Simulation summary

rSCAN gives a (010) film of InGaN2 (about 12 Å thick (on the ordered crystal's own axes)) an ionization potential of 5.4 eV.
GGA-PBE predicts that an orthorhombic AlBN<sub>2</sub>(010) slab (space group Pmc2<sub>1</sub>) (20.1 Å thin film) has an ionization potential of 5.3 eV.
r²SCAN gives the (110) surface of SnGe (space group F-43m) (10.8 Å film, hydrogen-capped) an ionization potential of 4.6 eV.
HSE06@PBE predicts that an isolated sheet of 1T-SnSSe (number of layers: 1) (remark: doubtful) has an ionization potential of 6.8 eV.